N2H4 on Ru(0001) in the presence of preadsorbed acac (2.5 ligands/nm²) (1.59 nm² cell, acac: acetylacetonate) was studied in r2SCAN+rVV10//rev-vdW-DF2 (remark: the same calculation in rev-vdW-DF2 missed its lab check on clean surfaces; the clean surface's cell may differ in width), where its change in adsorbate binding energy from the clean surface (positive = weakened, negative = strengthened) equals -0.48 eV.
Within optB88-vdW//rev-vdW-DF2, CO adsorbed on Mo(110) with an O precoverage of 11.4 nm⁻² (simulation cell of 1.75 nm² in the surface plane) (remark: the same calculation in rev-vdW-DF2 missed its lab check on clean surfaces; the layer rearranges into a higher form than its reference, and a lower one may exist; the layer has a lower arrangement that the search missed; the clean surface's cell may differ in width) is found to have a change in adsorbate binding energy from the clean surface (positive = weakened, negative = strengthened) of 0.78 eV.
MoOCl4 adsorbed on the H-precovered (7.3 nm⁻²), Si-terminated (112) surface of tetragonal MoSi2 (simulation cell of 1.24 nm² in the surface plane) was studied in RPBE//rev-vdW-DF2 (remark: the same calculation in rev-vdW-DF2 missed its lab check on clean surfaces; the layer rearranges into a higher form than its reference, and a lower one may exist; the surface itself rearranges; it may split as it lands), where its change in adsorbate binding energy from the clean surface (positive = weakened, negative = strengthened) equals 0.94 eV.
Within optB88-vdW//rev-vdW-DF2, Al(N(CH3)3) adsorbed on Rh(111) precovered with 9.9 AlCl per nm² (simulation cell of 1.01 nm² in the surface plane) (remark: the same calculation in rev-vdW-DF2 missed its lab check on clean surfaces; an adsorbed state may be short-lived; it binds differently on the clean surface) is found to have a change in adsorbate binding energy from the clean surface (positive = weakened, negative = strengthened) of 2.49 eV.
NH2NH on Ir(111) in the presence of preadsorbed acac (1.9 ligands/nm²) (1.61 nm² cell, acac: acetylacetonate) was studied in optB88-vdW//rev-vdW-DF2 (remark: the same calculation in rev-vdW-DF2 missed its lab check on clean surfaces; the clean surface's cell may differ in width), where its change in adsorbate binding energy from the clean surface (positive = weakened, negative = strengthened) equals 0.32 eV.
Al(C2H5)3* on Al/Ni-terminated NiAl(110) precovered with 6.4 CO/nm² (simulation cell of 0.94 nm² in the surface plane) was studied in optB88-vdW//rev-vdW-DF2 (remark: the same calculation in rev-vdW-DF2 missed its lab check on clean surfaces; it binds differently on the clean surface), where its change in adsorbate binding energy from the clean surface (positive = weakened, negative = strengthened) equals 0.25 eV.
Al(CH3)2Cl adsorbed on Al-terminated θ-CuAl2(001) precovered with 2.2 acac per nm² (1.83 nm² cell, acac: acetylacetonate) was studied in r2SCAN+rVV10//rev-vdW-DF2 (remark: the same calculation in rev-vdW-DF2 missed its lab check on clean surfaces; the surface itself rearranges; the layer has a lower arrangement that the search missed; the clean surface's cell may differ in width; it binds differently on the clean surface), where its change in adsorbate binding energy from the clean surface (positive = weakened, negative = strengthened) equals -0.12 eV.